A phosphorus-on-carbon substitution (PC) in C1 Mg1 Ti2 [R3m] (1 in every 7 substituted) was studied in DFT-r2SCAN, where its a equals 3.146 Å, its c-axis length equals 22.36 Å, its average bond length at the dopant site (6 nearest neighbors) equals 2.323 Å and its change in cell volume per atom equals 3.269 %.